orthorhombic ordered Ta₀.₇₅Nb₀.₂₅ (space group Cmcm); PET-OMAD-S (machine-learned potential); formation energy: 0.0 eV/atom
cubic hafnium tantalum fluoride (HfTaF₆) (space group Fm3̄m); SCAN+rVV10 (remark: doubtful: a missing or small moment may come from starting with too little spin, or none); formation energy: -3.0 eV/atom
PbSnS2 (space group P21/m); RPA@r²SCAN; formation energy: -0.6 eV/atom
monoclinic ordered Ba₂Zn₀.₇₅Cd₀.₂₅ (space group C2/m); DFT-PBEsol; formation energy: -0.1 eV/atom
ReMoB2 (space group Amm2); DFT (r2SCAN); formation energy: -0.3 eV/atom
monoclinic Ta-Pt compound Ta₅Pt (space group C2/m); RPA@r²SCAN; formation energy: -0.3 eV/atom
monoclinic silver mercury indium selenide (AgHgInSe₃) (space group Cm); DFT (r2SCAN); formation energy: -0.4 eV/atom
monoclinic calcium magnesium sulfide (Ca₅MgS₆) (space group C2/m); DFT-PBEsol; formation energy: -2.1 eV/atom